Relaxed structures from a DFT study of WOCl4 adsorbed on Si-terminated tetragonal WSi2(112) precovered with 18.5 W per nm²

They can include metastable forms and reference structures, such as a clean host or a free molecule. Learned potentials proposed many of the starting structures, and made any amorphous part.

A slab (Cl4OSi60W48), relaxed in rev-vdW-DF2 with the first 48 atoms held:
113
Lattice="12.8777 0 0 -3.2607 9.6582 0 0 0 27.5" pbc="T T F"
Si 3.079 3.092 6
Si 9.518 3.092 6
Si -0.154 6.311 6
Si 6.285 6.311 6
Si 3.051 9.531 6
Si 9.49 9.531 6
Si 5.51 2.3 6.67
Si 11.949 2.3 6.67
Si 2.276 5.519 6.67
Si 8.715 5.519 6.67
Si -0.957 8.739 6.67
Si 5.482 8.739 6.67
W 1.479 1.485 7.322
W 7.918 1.485 7.322
W 4.685 4.705 7.322
W 11.124 4.705 7.322
W 1.451 7.924 7.322
W 7.89 7.924 7.322
Si 3.887 0.671 7.973
Si 10.326 0.671 7.973
Si 0.654 3.89 7.973
Si 7.093 3.89 7.973
Si 3.86 7.109 7.973
Si 10.299 7.109 7.973
Si 3.085 3.098 8.643
Si 9.524 3.098 8.643
Si -0.148 6.317 8.643
Si 6.29 6.317 8.643
Si 3.057 9.537 8.643
Si 9.496 9.537 8.643
W 5.493 2.283 9.294
W 11.932 2.283 9.294
W 2.26 5.503 9.294
W 8.699 5.503 9.294
W -0.973 8.722 9.294
W 5.465 8.722 9.294
Si 1.462 1.468 9.946
Si 7.901 1.468 9.946
Si 4.668 4.688 9.946
Si 11.107 4.688 9.946
Si 1.435 7.907 9.946
Si 7.874 7.907 9.946
Si 3.893 0.676 10.616
Si 10.332 0.676 10.616
Si 0.66 3.896 10.616
Si 7.099 3.896 10.616
Si 3.866 7.115 10.616
Si 10.304 7.115 10.616
W 3.072 3.08 11.292
W 9.512 3.083 11.283
W -0.161 6.306 11.304
W 6.267 6.306 11.287
W 3.053 9.516 11.286
W 9.478 9.531 11.306
Si 5.504 2.279 11.909
Si 8.707 5.523 11.882
Si -0.977 8.73 11.945
Si 11.914 2.28 11.957
Si 2.257 5.48 11.957
Si 5.445 8.696 11.95
Si 1.46 1.491 12.61
Si 7.923 1.458 12.593
Si 4.686 4.684 12.61
Si 11.097 4.703 12.56
Si 1.466 7.923 12.563
Si 7.866 7.914 12.601
W 3.924 0.667 13.197
W 7.127 3.909 13.173
W 10.312 0.682 13.26
W 0.661 3.905 13.278
W 3.842 7.081 13.265
W 10.294 7.15 13.254
Si 3.07 3.103 13.938
Si -0.132 6.265 13.88
Si 9.408 9.559 13.932
Si 9.484 3.036 13.992
Si 6.237 6.303 13.992
Si 3.089 9.504 13.972
Si 8.65 5.649 14.404
Si 5.759 2.295 14.513
Si 5.407 8.63 14.636
Si -0.907 8.915 14.629
Si 11.854 2.349 14.739
Si 2.201 5.414 14.771
W 10.974 4.74 15.12
W 1.383 1.598 15.216
W 1.451 8.058 15.159
W 7.972 1.338 15.282
W 4.846 4.629 15.253
W 7.814 7.867 15.259
W 10.457 0.623 16.038
W 3.884 1.533 15.961
W 7.705 3.914 15.999
W 0.437 3.988 16.211
W -0.815 6.898 16.242
W 3.785 6.936 16.183
W -2.804 9.028 16.371
W 9.469 6.306 16.805
W 2.842 9.49 16.809
W 10.098 3.04 16.904
W 2.955 3.974 16.852
W 6.534 6.191 16.88
W 5.984 2.471 17.152
W 5.385 8.693 17.168
W -0.185 9.155 17.221
W 1.555 6.25 17.283
W -0.44 1.717 17.352
W 7.993 4.611 18.561
O 9.469 5.732 18.654
Cl 6.229 7.707 19.103
Cl 11.188 2.814 19.156
Cl 6.888 2.359 19.321
Cl 7.146 5.097 20.676

A slab (Cl4OSi60W48), relaxed in rev-vdW-DF2 with the first 48 atoms held:
113
Lattice="12.8777 0 0 -3.2607 9.6582 0 0 0 27.5" pbc="T T F"
Si 3.079 3.092 6
Si 9.518 3.092 6
Si -0.154 6.311 6
Si 6.285 6.311 6
Si 3.051 9.531 6
Si 9.49 9.531 6
Si 5.51 2.3 6.67
Si 11.949 2.3 6.67
Si 2.276 5.519 6.67
Si 8.715 5.519 6.67
Si -0.957 8.739 6.67
Si 5.482 8.739 6.67
W 1.479 1.485 7.322
W 7.918 1.485 7.322
W 4.685 4.705 7.322
W 11.124 4.705 7.322
W 1.451 7.924 7.322
W 7.89 7.924 7.322
Si 3.887 0.671 7.973
Si 10.326 0.671 7.973
Si 0.654 3.89 7.973
Si 7.093 3.89 7.973
Si 3.86 7.109 7.973
Si 10.299 7.109 7.973
Si 3.085 3.098 8.643
Si 9.524 3.098 8.643
Si -0.148 6.317 8.643
Si 6.29 6.317 8.643
Si 3.057 9.537 8.643
Si 9.496 9.537 8.643
W 5.493 2.283 9.294
W 11.932 2.283 9.294
W 2.26 5.503 9.294
W 8.699 5.503 9.294
W -0.973 8.722 9.294
W 5.465 8.722 9.294
Si 1.462 1.468 9.946
Si 7.901 1.468 9.946
Si 4.668 4.688 9.946
Si 11.107 4.688 9.946
Si 1.435 7.907 9.946
Si 7.874 7.907 9.946
Si 3.893 0.676 10.616
Si 10.332 0.676 10.616
Si 0.66 3.896 10.616
Si 7.099 3.896 10.616
Si 3.866 7.115 10.616
Si 10.304 7.115 10.616
W 3.066 3.08 11.286
W 9.512 3.081 11.274
W -0.157 6.31 11.308
W 6.268 6.309 11.283
W 3.052 9.521 11.305
W 9.476 9.531 11.305
Si 5.503 2.284 11.905
Si 8.712 5.526 11.863
Si -0.969 8.732 11.935
Si 11.915 2.278 11.961
Si 2.248 5.484 11.962
Si 5.449 8.704 11.954
Si 11.109 4.702 12.547
Si 1.458 1.488 12.615
Si 7.921 1.457 12.611
Si 4.676 4.684 12.579
Si 1.459 7.927 12.609
Si 7.877 7.912 12.584
W 3.919 0.665 13.2
W 7.12 3.935 13.153
W 10.299 7.152 13.218
W 10.314 0.674 13.259
W 0.649 3.9 13.277
W 3.849 7.085 13.263
Si 9.499 3.021 13.921
Si 3.061 3.089 13.92
Si -0.119 6.274 13.918
Si 9.414 9.541 13.945
Si 6.226 6.303 13.991
Si 3.09 9.496 14.022
Si 8.656 5.644 14.363
Si 5.837 2.321 14.514
Si 5.463 8.639 14.642
Si -0.936 8.884 14.602
Si 11.851 2.34 14.74
Si 2.166 5.398 14.785
W 10.987 4.739 15.101
W 1.398 1.583 15.227
W 4.802 4.575 15.174
W 7.843 7.85 15.248
W 1.414 8.129 15.258
W 8.012 1.3 15.38
W 3.933 1.518 15.921
W 7.994 3.822 15.981
W 10.543 0.586 16.117
W 3.822 6.895 16.139
W 0.407 3.997 16.302
W -0.865 6.87 16.291
W -2.779 8.977 16.415
W 9.271 6.141 16.728
W 6.565 6.047 16.781
W 6.214 0.029 16.884
W 10.396 3.031 16.911
W 3.003 3.941 16.874
W 5.864 2.689 17.102
W 5.519 8.562 17.178
W -0.198 9.137 17.204
W 1.521 6.204 17.341
W -0.266 1.654 17.395
O 6.158 7.01 18.455
W 4.208 6.424 18.703
Cl 4.523 3.932 18.911
Cl 3.944 9.025 19.078
Cl 1.836 6.447 19.657
Cl 4.763 6.515 21.028

A slab (Cl4OSi60W48), relaxed in rev-vdW-DF2 with the first 48 atoms held:
113
Lattice="12.8777 0 0 -3.2607 9.6582 0 0 0 27.5" pbc="T T F"
Si 3.079 3.092 6
Si 9.518 3.092 6
Si -0.154 6.311 6
Si 6.285 6.311 6
Si 3.051 9.531 6
Si 9.49 9.531 6
Si 5.51 2.3 6.67
Si 11.949 2.3 6.67
Si 2.276 5.519 6.67
Si 8.715 5.519 6.67
Si -0.957 8.739 6.67
Si 5.482 8.739 6.67
W 1.479 1.485 7.322
W 7.918 1.485 7.322
W 4.685 4.705 7.322
W 11.124 4.705 7.322
W 1.451 7.924 7.322
W 7.89 7.924 7.322
Si 3.887 0.671 7.973
Si 10.326 0.671 7.973
Si 0.654 3.89 7.973
Si 7.093 3.89 7.973
Si 3.86 7.109 7.973
Si 10.299 7.109 7.973
Si 3.085 3.098 8.643
Si 9.524 3.098 8.643
Si -0.148 6.317 8.643
Si 6.29 6.317 8.643
Si 3.057 9.537 8.643
Si 9.496 9.537 8.643
W 5.493 2.283 9.294
W 11.932 2.283 9.294
W 2.26 5.503 9.294
W 8.699 5.503 9.294
W -0.973 8.722 9.294
W 5.465 8.722 9.294
Si 1.462 1.468 9.946
Si 7.901 1.468 9.946
Si 4.668 4.688 9.946
Si 11.107 4.688 9.946
Si 1.435 7.907 9.946
Si 7.874 7.907 9.946
Si 3.893 0.676 10.616
Si 10.332 0.676 10.616
Si 0.66 3.896 10.616
Si 7.099 3.896 10.616
Si 3.866 7.115 10.616
Si 10.304 7.115 10.616
W 3.065 3.082 11.287
W 9.518 3.079 11.28
W -0.154 6.31 11.31
W 6.264 6.309 11.266
W 3.051 9.523 11.306
W 9.479 9.529 11.301
Si 5.502 2.293 11.893
Si 8.716 5.525 11.863
Si -0.969 8.723 11.94
Si 11.917 2.275 11.961
Si 2.244 5.489 11.979
Si 5.437 8.695 11.962
Si 1.46 1.481 12.604
Si 7.925 1.455 12.624
Si 4.667 4.694 12.578
Si 11.113 4.702 12.563
Si 1.465 7.932 12.631
Si 7.871 7.904 12.561
W 7.113 3.944 13.142
W 3.919 0.665 13.189
W 10.303 7.137 13.225
W 10.323 0.665 13.274
W 0.65 3.891 13.29
W 3.842 7.101 13.294
Si 9.511 3.022 13.9
Si 3.039 3.112 13.9
Si -0.101 6.262 13.904
Si 6.212 6.267 13.944
Si 9.421 9.534 13.911
Si 3.088 9.516 14.068
Si 8.662 5.614 14.369
Si 5.841 2.335 14.482
Si 5.435 8.629 14.638
Si -0.883 8.84 14.598
Si 11.846 2.326 14.745
Si 2.154 5.339 14.899
W 11.032 4.724 15.127
W 1.41 1.547 15.207
W 4.719 4.577 15.174
W 7.821 7.837 15.164
W 1.487 8.072 15.297
W 8.028 1.345 15.362
W 3.91 1.494 15.825
W 10.527 0.544 16.114
W 8.354 3.877 16.093
W 3.763 6.896 16.166
W -0.782 6.847 16.29
W -2.812 8.912 16.332
W 0.436 3.922 16.354
W 6.585 5.999 16.59
W 9.331 6.271 16.735
W 6.189 0.167 16.978
W 6.055 2.898 16.989
W 10.613 2.966 17.023
W 3.053 3.72 17.007
W 5.475 8.497 17.126
W -0.315 9.255 17.241
W -0.2 1.541 17.436
W 1.475 6.071 17.453
W 4.315 1.683 18.633
Cl 4.801 4.13 18.831
O 3.132 0.235 19.02
Cl 4.097 9.123 19.014
Cl 1.469 6.356 19.699
Cl 5.326 1.618 20.714

A slab (Cl4OSi60W48), relaxed in rev-vdW-DF2 with the first 48 atoms held:
113
Lattice="12.8777 0 0 -3.2607 9.6582 0 0 0 27.5" pbc="T T F"
Si 3.079 3.092 6
Si 9.518 3.092 6
Si -0.154 6.311 6
Si 6.285 6.311 6
Si 3.051 9.531 6
Si 9.49 9.531 6
Si 5.51 2.3 6.67
Si 11.949 2.3 6.67
Si 2.276 5.519 6.67
Si 8.715 5.519 6.67
Si -0.957 8.739 6.67
Si 5.482 8.739 6.67
W 1.479 1.485 7.322
W 7.918 1.485 7.322
W 4.685 4.705 7.322
W 11.124 4.705 7.322
W 1.451 7.924 7.322
W 7.89 7.924 7.322
Si 3.887 0.671 7.973
Si 10.326 0.671 7.973
Si 0.654 3.89 7.973
Si 7.093 3.89 7.973
Si 3.86 7.109 7.973
Si 10.299 7.109 7.973
Si 3.085 3.098 8.643
Si 9.524 3.098 8.643
Si -0.148 6.317 8.643
Si 6.29 6.317 8.643
Si 3.057 9.537 8.643
Si 9.496 9.537 8.643
W 5.493 2.283 9.294
W 11.932 2.283 9.294
W 2.26 5.503 9.294
W 8.699 5.503 9.294
W -0.973 8.722 9.294
W 5.465 8.722 9.294
Si 1.462 1.468 9.946
Si 7.901 1.468 9.946
Si 4.668 4.688 9.946
Si 11.107 4.688 9.946
Si 1.435 7.907 9.946
Si 7.874 7.907 9.946
Si 3.893 0.676 10.616
Si 10.332 0.676 10.616
Si 0.66 3.896 10.616
Si 7.099 3.896 10.616
Si 3.866 7.115 10.616
Si 10.304 7.115 10.616
W 3.072 3.082 11.286
W 9.502 3.079 11.265
W -0.156 6.311 11.285
W 6.272 6.306 11.286
W 3.043 9.521 11.303
W 9.48 9.526 11.305
Si 5.492 2.276 11.918
Si 8.7 5.511 11.878
Si 11.91 2.272 11.952
Si 2.256 5.479 11.969
Si -0.971 8.726 11.959
Si 5.443 8.704 11.957
Si 11.114 4.692 12.499
Si 1.468 1.492 12.592
Si 7.906 1.458 12.616
Si 4.683 4.69 12.594
Si 1.464 7.924 12.591
Si 7.877 7.915 12.593
W 3.905 0.686 13.25
W 0.654 3.894 13.247
W 7.114 3.912 13.195
W 10.305 7.143 13.223
W 10.316 0.676 13.253
W 3.868 7.087 13.265
Si -0.101 6.275 13.873
Si 9.431 9.552 13.94
Si 9.447 3.002 13.995
Si 3.1 3.087 13.96
Si 6.248 6.324 13.998
Si 3.047 9.489 14.046
Si 8.655 5.639 14.384
Si 5.656 2.286 14.546
Si 5.45 8.665 14.647
Si 11.861 2.338 14.698
Si -0.902 8.88 14.698
Si 2.154 5.424 14.81
W 10.987 4.743 15.01
W 1.373 1.633 15.174
W 4.824 4.642 15.213
W 1.448 7.939 15.169
W 7.931 1.34 15.348
W 7.855 7.892 15.263
W 7.607 3.882 16.001
W 10.479 0.653 16.077
W 3.821 1.169 16.068
W 0.392 4.037 16.22
W -0.96 6.794 16.239
W 3.844 6.913 16.161
W -2.766 9.034 16.454
W 9.214 6.081 16.735
W 10.14 3.147 16.769
W 2.888 3.835 16.751
W 6.578 6.15 16.851
W 2.883 9.522 16.908
W 5.699 2.514 17.038
W 5.461 8.698 17.185
W -0.359 1.717 17.278
W -0.091 8.754 17.446
W 1.565 6.423 17.501
O 4.048 9.321 18.593
W 3.555 7.446 18.879
Cl 2.974 4.75 18.993
Cl 6.093 7.076 19.085
Cl 1.057 7.949 19.498
Cl 3.622 7.026 21.198

A slab (Cl4OSi60W48), relaxed in rev-vdW-DF2 with the first 48 atoms held:
113
Lattice="12.8777 0 0 -3.2607 9.6582 0 0 0 27.5" pbc="T T F"
Si 3.079 3.092 6
Si 9.518 3.092 6
Si -0.154 6.311 6
Si 6.285 6.311 6
Si 3.051 9.531 6
Si 9.49 9.531 6
Si 5.51 2.3 6.67
Si 11.949 2.3 6.67
Si 2.276 5.519 6.67
Si 8.715 5.519 6.67
Si -0.957 8.739 6.67
Si 5.482 8.739 6.67
W 1.479 1.485 7.322
W 7.918 1.485 7.322
W 4.685 4.705 7.322
W 11.124 4.705 7.322
W 1.451 7.924 7.322
W 7.89 7.924 7.322
Si 3.887 0.671 7.973
Si 10.326 0.671 7.973
Si 0.654 3.89 7.973
Si 7.093 3.89 7.973
Si 3.86 7.109 7.973
Si 10.299 7.109 7.973
Si 3.085 3.098 8.643
Si 9.524 3.098 8.643
Si -0.148 6.317 8.643
Si 6.29 6.317 8.643
Si 3.057 9.537 8.643
Si 9.496 9.537 8.643
W 5.493 2.283 9.294
W 11.932 2.283 9.294
W 2.26 5.503 9.294
W 8.699 5.503 9.294
W -0.973 8.722 9.294
W 5.465 8.722 9.294
Si 1.462 1.468 9.946
Si 7.901 1.468 9.946
Si 4.668 4.688 9.946
Si 11.107 4.688 9.946
Si 1.435 7.907 9.946
Si 7.874 7.907 9.946
Si 3.893 0.676 10.616
Si 10.332 0.676 10.616
Si 0.66 3.896 10.616
Si 7.099 3.896 10.616
Si 3.866 7.115 10.616
Si 10.304 7.115 10.616
W 3.069 3.083 11.302
W 9.509 3.083 11.263
W -0.154 6.309 11.319
W 6.268 6.307 11.28
W 3.05 9.516 11.295
W 9.478 9.532 11.3
Si 5.499 2.283 11.904
Si 8.707 5.527 11.865
Si -0.967 8.729 11.945
Si 11.915 2.281 11.956
Si 2.254 5.481 11.972
Si 5.447 8.701 11.953
Si 11.107 4.708 12.541
Si 1.464 1.487 12.613
Si 7.921 1.452 12.591
Si 4.68 4.685 12.598
Si 1.456 7.925 12.612
Si 7.867 7.917 12.579
W 3.925 0.67 13.206
W 7.113 3.929 13.156
W 10.292 7.153 13.223
W 10.309 0.682 13.261
W 0.642 3.889 13.281
W 3.853 7.083 13.262
Si 9.488 3.045 13.897
Si -0.109 6.248 13.95
Si 9.411 9.545 13.919
Si 3.061 3.092 13.955
Si 6.22 6.307 13.994
Si 3.091 9.478 13.987
Si 8.649 5.678 14.362
Si 5.814 2.267 14.507
Si -0.87 8.888 14.633
Si 11.838 2.35 14.714
Si 5.42 8.611 14.685
Si 2.228 5.485 14.776
W 10.935 4.743 15.082
W 1.397 1.559 15.217
W 4.902 4.545 15.216
W 7.813 7.878 15.226
W 8.011 1.339 15.315
W 1.502 8.03 15.251
W 7.863 3.878 15.91
W 3.937 1.482 15.954
W 10.519 0.607 16.099
W 0.347 4.036 16.242
W -0.987 6.903 16.26
W 3.927 6.834 16.366
W -2.819 9.042 16.381
W 6.196 0.079 16.748
W 2.942 3.982 16.814
W 6.552 6.128 16.797
W 9.257 6.26 16.793
W 10.336 3.029 16.857
W 5.868 2.779 17.143
W 5.405 8.74 17.22
W -0.305 9.159 17.231
W 1.314 6.265 17.318
W -0.281 1.754 17.379
W 3.648 5.807 18.676
Cl 8.051 6.301 18.846
Cl 7.301 0.095 18.979
O 1.962 6.433 19.155
Cl 5.299 3.649 19.254
Cl 5.064 6.62 20.369

A slab (Si60W47), relaxed in rev-vdW-DF2 with the first 48 atoms held:
107
Lattice="12.8777 0 0 -3.2607 9.6582 0 0 0 27.5" pbc="T T F"
Si 3.079 3.092 6
Si 9.518 3.092 6
Si -0.154 6.311 6
Si 6.285 6.311 6
Si 3.051 9.531 6
Si 9.49 9.531 6
Si 5.51 2.3 6.67
Si 11.949 2.3 6.67
Si 2.276 5.519 6.67
Si 8.715 5.519 6.67
Si -0.957 8.739 6.67
Si 5.482 8.739 6.67
W 1.479 1.485 7.322
W 7.918 1.485 7.322
W 4.685 4.705 7.322
W 11.124 4.705 7.322
W 1.451 7.924 7.322
W 7.89 7.924 7.322
Si 3.887 0.671 7.973
Si 10.326 0.671 7.973
Si 0.654 3.89 7.973
Si 7.093 3.89 7.973
Si 3.86 7.109 7.973
Si 10.299 7.109 7.973
Si 3.085 3.098 8.643
Si 9.524 3.098 8.643
Si -0.148 6.317 8.643
Si 6.29 6.317 8.643
Si 3.057 9.537 8.643
Si 9.496 9.537 8.643
W 5.493 2.283 9.294
W 11.932 2.283 9.294
W 2.26 5.503 9.294
W 8.699 5.503 9.294
W -0.973 8.722 9.294
W 5.465 8.722 9.294
Si 1.462 1.468 9.946
Si 7.901 1.468 9.946
Si 4.668 4.688 9.946
Si 11.107 4.688 9.946
Si 1.435 7.907 9.946
Si 7.874 7.907 9.946
Si 3.893 0.676 10.616
Si 10.332 0.676 10.616
Si 0.66 3.896 10.616
Si 7.099 3.896 10.616
Si 3.866 7.115 10.616
Si 10.304 7.115 10.616
W 3.073 3.08 11.294
W 9.504 3.078 11.271
W -0.156 6.312 11.291
W 6.27 6.311 11.281
W 3.049 9.52 11.303
W 9.478 9.53 11.306
Si 5.493 2.279 11.921
Si 8.705 5.516 11.876
Si 11.91 2.27 11.957
Si 2.254 5.48 11.96
Si -0.976 8.732 11.961
Si 5.447 8.706 11.951
Si 11.11 4.693 12.514
Si 1.466 1.495 12.598
Si 7.912 1.46 12.617
Si 4.679 4.693 12.584
Si 1.463 7.923 12.569
Si 7.881 7.916 12.588
W 3.917 0.677 13.249
W 7.113 3.923 13.181
W 10.304 7.143 13.225
W 10.314 0.675 13.277
W 0.651 3.902 13.252
W 3.857 7.083 13.273
Si -0.121 6.28 13.885
Si 9.445 9.541 13.944
Si 9.453 3.007 13.991
Si 3.085 3.083 13.996
Si 6.264 6.329 13.955
Si 3.062 9.497 14.005
Si 8.661 5.647 14.392
Si 5.688 2.307 14.554
Si 5.427 8.633 14.646
Si 11.862 2.34 14.709
Si 2.186 5.441 14.745
Si -0.902 8.88 14.714
W 10.99 4.737 15.033
W 1.381 1.607 15.178
W 4.856 4.659 15.194
W 1.465 7.952 15.163
W 7.854 7.89 15.254
W 7.936 1.323 15.378
W 7.706 3.872 15.982
W 10.466 0.645 16.077
W 3.886 1.151 16.052
W 0.419 4.018 16.212
W 3.807 6.882 16.237
W -0.996 6.81 16.252
W -2.805 9.046 16.458
W 2.937 3.841 16.717
W 10.193 3.119 16.812
W 6.526 6.141 16.765
W 9.193 6.102 16.77
W 2.893 9.548 16.819
W 5.694 2.632 17.053
W 5.434 8.602 17.116
W -0.344 1.707 17.295
W 1.486 6.31 17.25
W -0.036 8.806 17.392
